[AM05] tetragonal CdScPdNi (P42/mmc, No. 131) (remark: doubtful: it includes the strain energy of another functional's geometry): total-energy difference E − E(ordered F-43m) = 62.32 meV/atom